r2SCAN+rVV10 predicts that the monoclinic P21/c phase of Hf0.5Zr0.5O2 with 3.12% uncompensated vacancies on the O sublattice (on a (111) polar-phase template at 0% epitaxial strain, in its own energetically favored orientation, one Hf16Zr16O62 quasirandom configuration) (remark: not checked against measurements; the monoclinic phase is strongly distorted) has a short lattice constant of the pseudocubic cell of 5.076 Å, a bpc (apc ≤ bpc ≤ cpc) of 5.177 Å and a long-axis lattice parameter of the pseudocubic cell of 5.374 Å.

transition-state theory with Eckart tunneling on ωB97M-V//ωB97X-D3(BJ) predicts that the gas-phase reaction HfCl4 + Si(OH)(NH2)3 → Hf(OSi(NH2)3)Cl3 + HCl (second reactant: a molecular model of a silanol on nitride; surface modeled: silicon nitride) (remark: not checked against measurements; another of the model's groups binds in the highest saddle, which may lie too low; overstated, as the saddle lies below the reactants) has a common logarithm of the high-pressure limiting rate coefficient in cm³ molecule⁻¹ s⁻¹ at 100 °C of -9.6, a common logarithm of the high-pressure limiting rate coefficient in cm³ molecule⁻¹ s⁻¹ at 200 °C of -10.3, a common logarithm of the high-pressure limiting rate coefficient in cm³ molecule⁻¹ s⁻¹ at 300 °C of -11.2 and a common logarithm of the high-pressure limiting rate coefficient in cm³ molecule⁻¹ s⁻¹ at 400 °C of -11.9.